Simulation summary

* V_O near the m-HfO2(001)/a-SiO2 interface, 1.5 Å into the monoclinic HfO2 from interface 1, at a site bonded to 3 Hf: HISS (remark: one site in one model; a lower state of another sort isn't counted; the same calculation in HSE06 missed its lab check) transition level above valence band of monoclinic HfO2 (+2/+1) 3.93 eV